First-principles data

Crystal & Space group & Method & Shear modulus (VRH average) [GPa] & Hill-averaged Young's modulus [GPa] & Maximum zone-centre phonon frequency ω_max of the modelled cell [1/cm] & Mixing energy relative to Li₂CdPd and Li₂CdSn in the Fm3̄m structure [meV atom⁻¹] & Poisson's ratio (Hill) \\
\hline
Li₈Cd₄SnPd₃ & Pm3̄m & MACE-MPA-0 (machine-learned potential) & 13.35 & 36.31 & 369.5 & 10.54 & 0.360 \\